Simulation summary

amorphous HfO2 with 6.7 OH per nm², reaction HfCl4 → HfCl3* + Cl* at a full inhibitor layer of 1,2,4-triazole (bound by triazole + OH* → C2H2N3* + H2O; 4.2 per nm²), 1.19 nm² cell, gas at 10 Pa
functional: transition-state theory on optB88-vdW//r2SCAN+rVV10
remark: not checked against measurements; one patch of a glass that a learned potential made; with estimated vibrations
log10[k(250 °C)/s⁻¹] for the adsorbed precursor state reacting: -9.9

a-SiO2 with an OH site density of 4.1 sites/nm², reaction O-[C3H9Si]* + AlH3(NMe3) → O-AlH2(NMe3)* + [C3H9Si]H (AlH3(NMe3) = trihydrido(trimethylamine)aluminium) at a full inhibitor layer of (dimethylamino)trimethylsilane (bound by SiMe3(NMe2) + H* → SiC3H9* + C2H7N; 2.8 per nm²), less one molecule per cell,, 1.45 nm² supercell, gas pressure 10 Pa
functional: transition-state theory on HSE06-D3(BJ)//r2SCAN+rVV10
remark: not checked against measurements; from a constrained structure, not a true saddle; one patch of a glass that a learned potential made; the slab has a lower form; with estimated vibrations
log10[k(250 °C)/s⁻¹] for the adsorbed precursor state reacting: 1.3

La2O3(0001) (hexagonal, hydroxylated, 10.0 OH/nm²), reaction [C6H6N]* + HfCl4 → Cl* + [C6H6N]HfCl3 at a full inhibitor layer of aniline (bound by aniline + OH* → C6H6N* + H2O; 3.3 per nm²), less one molecule per cell,, 1.20 nm² supercell, gas pressure 10 Pa
functional: transition-state theory on rev-vdW-DF2//r2SCAN+rVV10
remark: not checked against measurements; from a constrained structure, not a true saddle; the constraint may raise the top; the products lie above the transition state; the slab has a lower form; the surface has many forms, and lower ones may exist; with estimated vibrations
log10[k(250 °C)/s⁻¹] for the adsorbed precursor state reacting: 7.4

bare TaN(100), cubic phase, distorted, reaction [C2H3O2]* + Ta(NMe2)5 → NMe2* + [C2H3O2]Ta(NMe2)4* (Ta(NMe2)5 = pentakis(dimethylamido)tantalum) at a full inhibitor layer of acetic acid (bound by AcOH → C2H3O2* + ½ H2; 5.2 per nm²), less one molecule per cell,, 1.54 nm² supercell, gas pressure 10 Pa
functional: transition-state theory on optB88-vdW//r2SCAN+rVV10
remark: not checked against measurements; from a constrained structure, not a true saddle; its electronic state is in doubt; the ideal slab's distortion is peculiar to this cell; with estimated vibrations
log10[k(250 °C)/s⁻¹] for the adsorbed precursor state reacting: -20.0

bare TiN(100) slab, reaction AlHMe2 → C2H6Al* + H* (by C-H scission, on the surface's metal atoms; AlHMe2 = hydridodimethylaluminium) at a full inhibitor layer of aniline (bound by aniline → C6H6N* + ½ H2; 4.5 per nm²), less one molecule per cell,, 1.78 nm² supercell, gas pressure 10 Pa
functional: transition-state theory on rev-vdW-DF2//r2SCAN+rVV10
remark: not checked against measurements; with estimated vibrations
log10[k(250 °C)/s⁻¹] for the adsorbed precursor state reacting: -9.0

clean Ru(0001), reaction TiCl4 → TiCl3* + Cl* at a full inhibitor layer of acetic acid (bound by AcOH → C2H3O2* + ½ H2; 7.6 per nm²), less one molecule per cell,, 1.57 nm² supercell, gas pressure 10 Pa
functional: transition-state theory on rev-vdW-DF2//r2SCAN+rVV10
remark: not checked against measurements; an inhibitor lifts off the surface, over an unknown barrier; from a constrained structure, not a true saddle; includes a rearrangement of the surface; the top may be a constrained point on the way into the layer; with estimated vibrations
log10[k(250 °C)/s⁻¹] for the adsorbed precursor state reacting: 3.4

clean Cu(111), reaction Ru(dmpd)2 → Ru(dmpd)* + dmpd* (Ru(dmpd)2 = bis(2,4-dimethylpentadienyl)ruthenium) at a full inhibitor layer of aniline (bound by aniline → C6H6N* + ½ H2; 5.4 per nm²), less one molecule per cell,, 1.48 nm² supercell, gas pressure 10 Pa
functional: transition-state theory on rev-vdW-DF2//r2SCAN+rVV10
remark: not checked against measurements; a surface atom is drawn up, over an unknown barrier; from a constrained structure, not a true saddle; the inhibitors move aside, over an unknown barrier; with estimated vibrations
log10[k(250 °C)/s⁻¹] for the adsorbed precursor state reacting: -17.7

non-crystalline Si3N4 with 4.3 surface NH2 and 4.3 surface NH per square nanometer, reaction N-H* + HfCp(NMe2)3 → N-Hf(C5H5)(NMe2)2* + HNMe2 (HfCp(NMe2)3 = (cyclopentadienyl)tris(dimethylamido)hafnium) at a full inhibitor layer of octylphosphonic acid (bound by OctPO3H2 + NH2* → PC8H18O3* + NH3; 4.3 per nm²), less one molecule per cell,, 1.16 nm² supercell, gas pressure 10 Pa
functional: transition-state theory on HSE06-D3(BJ)//r2SCAN+rVV10
remark: not checked against measurements; from a constrained structure, not a true saddle; its edge-sharing tetrahedra may be unusually reactive; one patch of a glass that a learned potential made; the reference layer relaxed to a lower form; the slab has a lower form; with estimated vibrations
log10[k(250 °C)/s⁻¹] for the adsorbed precursor state reacting: -52.5

a-Al2O3 with an OH site density of 7.2 sites/nm², reaction O-H* + MoCl5 → O-MoCl4* + HCl at a full inhibitor layer of 1,2-ethanedithiol (bound by ethanedithiol + OH* → C2H5S2* + H2O; 2.7 per nm²), 1.11 nm² supercell, gas pressure 10 Pa
functional: transition-state theory on rev-vdW-DF2//r2SCAN+rVV10
remark: not checked against measurements; an unconfirmed saddle; one patch of a glass that a learned potential made; the slab has a lower form; with estimated vibrations
log10[k(400 °C)/s⁻¹] for the adsorbed precursor state reacting: -1.3

amorphous WO3 slab with a surface OH density of 4.1 per nm², modeling the native oxide on tungsten, reaction MoCl5 → MoCl4* + Cl* at a full inhibitor layer of ethanol (bound by EtOH + OH* → C2H5O* + H2O; 3.4 per nm²), less one molecule per cell,, 1.46 nm² supercell, gas pressure 10 Pa
functional: transition-state theory on HSE06-D3(BJ)//r2SCAN+rVV10
remark: not checked against measurements; a lower path may exist; one patch of a glass that a learned potential made; the top may be a constrained point on the way into the layer; with estimated vibrations
log10[k(400 °C)/s⁻¹] for the adsorbed precursor state reacting: 10.3

bare W(110), reaction [C6H5N]H* + Ta(NtBu)(NMe2)3 → [C6H5N]Ta(NtBu)(NMe2)2* + HNMe2 (Ta(NtBu)(NMe2)3 = (tert-butylimido)tris(dimethylamido)tantalum) at a full inhibitor layer of aniline (bound by aniline → C6H6N* + ½ H2; 2.7 per nm²), 1.48 nm² cell, gas at 10 Pa
functional: transition-state theory on rev-vdW-DF2//r2SCAN+rVV10
remark: not checked against measurements; with estimated vibrations
log10[k(250 °C)/s⁻¹] for the adsorbed precursor state reacting: -3.0

wurtzite-type CoO(0001) surface with a bridging OH coverage of 5.7 nm⁻² (model of the native oxide of Co), reaction Ru(tmm)(CO)3 → Ru(tmm)(CO)2* + CO (Ru(tmm)(CO)3 = tricarbonyl(trimethylenemethane)ruthenium) at a full inhibitor layer of (dimethylamino)trimethylsilane (bound by SiMe3(NMe2) + H* → SiC3H9* + C2H7N; 2.8 per nm²), 1.40 nm² supercell, gas pressure 10 Pa
functional: transition-state theory on HSE06-D3(BJ)//r2SCAN+rVV10
remark: not checked against measurements; from a constrained structure, not a true saddle; with estimated vibrations
log10[k(250 °C)/s⁻¹] for the adsorbed precursor state reacting: -30.3

Si(100)-(2×1), with one H on each dimer atom, reaction MoO2Cl2 → MoO2Cl* + Cl* (opening one of the surface's Si-Si bonds), 1.18 nm² cell, gas at 10 Pa
functional: transition-state theory on HSE06-D3(BJ)//r2SCAN+rVV10
remark: r2SCAN+rVV10 missed its lab check on sticking probabilities; a lower path may exist; a lower, reacted state exists; a spin crossing wasn't calculated; other bonds change too; with estimated vibrations
log10[k(250 °C)/s⁻¹] for the adsorbed precursor state reacting: 0.4

amorphous MoO3 with 4.1 OH per nm² (a model of molybdenum's native oxide), carrying the product of Mo(cht)(CO)3 → Mo(cht)(CO)2* + CO, reaction Mo(cht)(CO)2* + H2 → MoH(cht)(CO)2* + H* (with that H on an atom that held the fragment), 1.46 nm² cell, gas at 10 Pa
functional: transition-state theory on optB88-vdW//r2SCAN+rVV10
remark: not checked against measurements; a higher saddle may lie on the way; a lower path may exist; a spin crossing wasn't calculated; one patch of a glass that a learned potential made; the adsorbed and transition states count from slightly different forms of the surface; the precursor's own reaction is doubtful; the reference surface relaxed to a lower form; the surface rearranged as it relaxed; with estimated vibrations
log10[k(250 °C)/s⁻¹] for the adsorbed precursor state reacting: -7.6

hydrogen-passivated Si0.5Ge0.5(100)-(2×1) surface with a single H on every dimer atom, reaction Si-H* + Ru(dmbd)(CO)3 → Si-Ru(CO)3(dmbd·H)* (Ru(dmbd)(CO)3 = tricarbonyl(2,3-dimethylbutadiene)ruthenium), 1.22 nm² supercell, gas pressure 10 Pa
functional: transition-state theory on HSE06-D3(BJ)//r2SCAN+rVV10
remark: r2SCAN+rVV10 missed its lab check on sticking probabilities; one random arrangement of the alloy; the saddle may be that of another motion; with estimated vibrations
log10[k(250 °C)/s⁻¹] for the adsorbed precursor state reacting: -0.9

clean Co(0001), reaction Ru(EtCp)2 → Ru(EtCp)* + EtCp* (Ru(EtCp)2 = bis(ethylcyclopentadienyl)ruthenium) at a full inhibitor layer of trimethoxy(propyl)silane (bound by Si(nPr)(OMe)3 → SiC6H15O3* + ½ H2; 1.4 per nm²), 1.47 nm² supercell, gas pressure 10 Pa
functional: transition-state theory on rev-vdW-DF2//r2SCAN+rVV10
remark: not checked against measurements; from a constrained structure, not a true saddle; with estimated vibrations
log10[k(250 °C)/s⁻¹] for the adsorbed precursor state reacting: 4.4